Crystal	Space group	Case	Method	Remark	Result
boron diffusion from below toward the Cu(111) surface	-	boron at 2.0 atoms per nm², moving from its lowest energy minimum at depths of 2.15 to 4.3 Å to its lowest at depths up to 2.15 Å	r²SCAN+rVV10 on rescaled rev-vdW-DF2 geometries	not checked against measurements	overall activation energy (no ZPE) 1.05 eV
a-InGaZnO$_{4}$ (low density, 5.24 g/cc)	-	In atom (bonded to 5 O; 3.95 Å from the defect) at interstitial H (charge +1; as a hydroxyl; nearest metals Ga at 2.4 Å, Ga at 2.5 Å, Ga at 2.5 Å, Ga at 2.6 Å and Zn at 2.8 Å)	HSE06 on r²SCAN geometries	such values missed their lab check, which had only other elements; a learned potential made the glass	indium-115 quadrupolar coupling C_Q -212 MHz
5-layer stack of WSe2 in AbA CaC AcA CaC AcA stacking	-	sites labeled bottom to top, uppercase for anions and lowercase for cations	optB86b-vdW	not checked against measurements	interlayer gap d between layers 1 and 2 from the bottom, measured between facing atomic planes 3.200 angstrom; interlayer gap d between layers 2 and 3 from the bottom, measured between facing atomic planes 3.190 angstrom; interlayer gap d between layers 3 and 4 from the bottom, measured between facing atomic planes 3.190 angstrom; interlayer gap d between layers 4 and 5 from the bottom, measured between facing atomic planes 3.189 angstrom
gaseous tris(acetylacetonato)iridium (Ir(acac)3)	-	C atom (bonded to 3 H and C; one of 6 alike), isolated molecule	r²SCAN+rVV10	-	C-H bond distance 1.09 angstrom; carbon–carbon bond length 1.50 angstrom
C$_{2}$H$_{4}$* on the Mo/N-terminated β-Mo$_{2}$N(001) surface	-	-	optB88-vdW//rev-vdW-DF2	the same calculation in rev-vdW-DF2 missed its lab check on binding energies	harmonic Gibbs free energy of adsorption at 10 Pa and 200 °C -0.27 eV; harmonic Gibbs free energy of adsorption at 10 Pa and 300 °C -0.02 eV; harmonic Gibbs free energy of adsorption at 10 Pa and 400 °C 0.23 eV
gas-phase reaction Ge(iPr)4 → GeH(iPr)3 + propene	-	-	ωB97M-V//PBE0-D3(BJ)	not checked against measurements	one-step enthalpic barrier at 298 K 380.4 kJ mol⁻¹; Δ‡G (one step, 298 K, 1 bar) 376 kJ mol⁻¹; Δ‡G (one step, 500 K, 1 bar) 372 kJ mol⁻¹; Δ‡G (one step, 700 K, 1 bar) 368 kJ mol⁻¹
a-InZnO (In:Zn = 5:1)	-	In atom (with a share of the trapped electrons; neighbours O at 2.13, 2.23 and 2.39 Å; nearest metal In at 2.99 Å; 3.69 Å from the defect) at interstitial H (charge -1; as a hydroxyl; nearest metals Zn at 2.1 Å, In at 2.5 Å, In at 2.5 Å, In at 2.6 Å and In at 3.2 Å)	DFT (r2SCAN)	such values missed their lab check, which had only other elements; a learned potential made the glass; it may ionize in a larger cell; metals trap two of the electrons, and in HSE06 such forms are almost never as stable as charge +1	indium-115 quadrupolar coupling C_Q 301 MHz; electric-field-gradient (EFG) asymmetry η 0.67
reaction Ir(CH2CHCCH2)(Cp)* → Ir(Cp)* + CH2CHCCH2* on Ir(111)	-	-	rev-vdW-DF2	this method puts whole depositions too far uphill	reaction energy for separately adsorbed reactants and products -0.27 eV
SiO$_{2}$ layer on Si(001)	-	Si dangling bond (backed by three Si, a model of the Pb1 centre) near the interface, 0.6 Å into the Si from interface 2, total charge 0, reaction: Si-H + H′2 → Si-H′ + HH′	hybrid DFT (HSE06)	one path at one site in one model; this method missed its lab check	activation energy of the forward reaction 2.53 eV; E$_{a}$,rev 2.72 eV; E$_{FS}$ − E$_{IS}$ -0.18 eV
Ag substituting for one Al atom in the top layer of Al/Sc-terminated Al$_{3}$Sc(111)	-	-	RPBE on rescaled rev-vdW-DF2 geometries	the same calculation in rev-vdW-DF2 missed its lab check on pure metals	substitutional energy of Ag at the Al site (μ_Ag and μ_Al from the pure solids) 0.36 eV; segregation energy relative to the equivalent site 4.9 Å below the surface (negative if this site is favored) 0.05 eV
Br atom transfer from adsorbed MoO$_{2}$Br$_{2}$ to the Si-terminated (112) surface of tetragonal MoSi$_{2}$, leaving MoO$_{2}$Br*	-	-	RPBE//rev-vdW-DF2	-	forward activation barrier from the adsorbed reactant 0.11 eV; energy of the activated complex relative to the reactant in the gas phase -1.32 eV
NH$_{2}$ on fluorinated α-Al$_{2}$O$_{3}$(0001) with 15.3 bridging F/nm²	-	undissociated, 0.73 molecules/nm²	RPBE-D3//r²SCAN+rVV10	not checked against measurements	adsorption energy (negative if bound) -0.11 eV
H-decorated O vacancy near the interface of amorphous HfO$_{2}$ on amorphous InGaZnO$_{4}$	-	at a depth of 1.0 Å in amorphous InGaZnO$_{4}$ from interface 1	HISS	one site in one model; the passivant doesn't stay bonded at the defect; includes a wider rearrangement of the stack; its depth differs with its charge; not checked against measurements	binding energy with respect to atomic H (positive = exothermic binding), q = +1 → +1 3.62 eV
S + Xe system (two neutral atoms in free space)	-	state: lowest found, energy reference: free atoms	scalar-relativistic MP2	not checked against measurements	V(r = 0.4 Å) 2861.9 eV; V(r = 0.45 Å) 2084.2 eV; V(r = 0.5 Å) 1568.1 eV; V(r = 0.6 Å) 935.7 eV; V(r = 0.7 Å) 566.4 eV; V(r = 0.8 Å) 360.3 eV
oxygen atom transfer between Ni(PF$_{3}$)$_{3}$ and N$_{2}$O to give NiO(PF$_{3}$)$_{3}$ and N$_{2}$ in the gas phase	-	-	r²SCAN-D4//ωB97X-D3(BJ) (ωB97X-V for some structures)	the same calculation in ωB97M-V missed its lab check on transition metals' reaction enthalpies; a species has a lower, rearranged form; a species is a high-lying triplet, not what would really form	ΔH$_{rxn}$ at 298 K -39.2 kJ mol⁻¹
Sc/W co-substituted rutile TiO$_{2}$ (2 Sc and 1 W per 8 f.u., each replacing one Ti)	-	energetically preferred among the configurations studied, free of stress, space group No. 44 (Imm2), a ≤ b (ideal rutile host axes)	PBEsol on r²SCAN+rVV10 geometries	not checked against measurements	mean Z*$_{aa}$(Ti) 5.76 e; mean Born effective charge Z*$_{bb}$ of Ti 5.76 e; site-averaged BEC of Ti along c 7.13 e; mean Z*$_{aa}$(Sc) 4.12 e; mean Born effective charge Z*$_{bb}$ of Sc 4.12 e; site-averaged BEC of Sc along c 5.13 e
gas-phase dissociative ionization e⁻ + SiF2(OiPr) → SiF2⁺ + OiPr + 2 e⁻	-	-	PBE0-D3(BJ)//ωB97X-D3(BJ)	not checked against measurements	thermodynamic threshold (T = 0 K) 13.54 eV
AlH2(iPr-amd) adsorbed on Al/Ni-terminated NiAl(110)	-	iPr-amd: N,N'-diisopropylacetamidinate	detailed balance with unit sticking on r²SCAN+rVV10//rev-vdW-DF2	the same calculation in rev-vdW-DF2 missed its lab check on binding energies	log10 k$_{des}$(200 °C) in s⁻¹ -10.1; log10 k$_{des}$(300 °C) in s⁻¹ -5.2; log10 k$_{des}$(400 °C) in s⁻¹ -1.8
SiH2(NEt2)2 adsorbed on Si(100)-(2×1), with one Cl on each dimer atom	-	undissociated, 0.42 molecules/nm²	RPBE-D3//r²SCAN+rVV10	not checked against measurements	adsorption energy (negative if bound) -0.47 eV
Rh$_{2}$Si(0 0 1) surface	Pnma, #62	outer planes as cut: Rh/Si/Rh/Rh at depths of 0.0/0.7/0.9/2.0 Å, axes: 5.5 × 3.9 × 7.4 Å	optB88-vdW//rev-vdW-DF2	not checked against measurements	work function Φ 5.0 eV
Mn + Os system (two neutral atoms in free space)	-	lowest-lying state found, rV(r)/(Z_1Z_2) in atomic units	scalar-relativistic r²SCAN	not checked against measurements; lacks spin-orbit coupling, which matters here	V(r)/[Z₁Z₂e²/(4πε₀r)] at a separation of 1.6 Å 0.000128; V(r)/[Z₁Z₂e²/(4πε₀r)] at a separation of 1.8 Å -3.67e-05; V(r)/[Z₁Z₂e²/(4πε₀r)] at a separation of 2 Å -0.000119
gas-phase reaction ZrCl3(NEtMe) → ZrCl3 + NEtMe	-	-	PBE0-D3(BJ)	-	length of the Zr-N bond to the dissociating ligand before dissociation 1.969 angstrom; total Wiberg-Mayer bond order to the leaving ligand 1.14; relaxed force constant of the bond that breaks 363 N/m; net Bader charge on the leaving group in the reactant -0.43 e; vertical bond dissociation energy, electronic energy only 408 kJ mol⁻¹
amorphous 1:1:2 indium-gallium-zinc oxide	-	In atom (bonded to 5 O and 1 H; to 6 O without the defect; 2.02 Å from the defect) at an O vacancy holding one H (charge -1; as H on metal; the missing O was bonded to 2 In and 2 Zn; nearest metals In at 1.7 Å, Zn at 1.9 Å, Zn at 2.0 Å, Zn at 2.6 Å and Zn at 3.3 Å)	DFT (r2SCAN)	not checked against measurements; a learned potential made the glass; it may ionize in a larger cell; metals trap two of the electrons, and in HSE06 such forms are almost never as stable as charge +1; includes a lasting rearrangement of the glass; without the cell's charged background, about 0.2 eV higher per unit of positive charge; with the core hole its sign may differ	initial-state In 1s core-level shift (CLS) from the mean In binding energy in the defect-free film 0.52 eV; initial-state ΔBE(In 1s) vs. the same atom without the defect 0.12 eV
[In(C$_{8}$H$_{5}$O$_{4}$)(OH)(H$_{2}$O)$_{4}$]+ in water	-	octahedral, singlet, ligand bound by 1 carboxyl O, protonated at carboxyl O; ligand, in any protonation state: phthalate	B3LYP-D4/C-PCM with no outer waters	-	distance from the most positive H to its bonded O atom 0.973 angstrom; E$_{ZPE}$ 610.4 kJ mol⁻¹; coordination number of In 6